{"formula": "rutile TiO2 with 1 Zr for Ti in 8 formula units", "case": "(101) film clamped to the lattice of SnO2, space group P1", "xc": "r2SCAN+rVV10", "remark": "not checked against measurements; for one orientation of the dopants", "energy cost of straining the stress-free cell [meV per formula unit]": 70.5, "½(σ_11 + σ_22) in the film plane (positive when tensile) [GPa]": 9.0, "film in-plane strain set through the basal cell parameter (positive in tension) [%]": 2.63, "strain applied to the film plane via the c lattice parameter (tension positive) [%]": 6.98}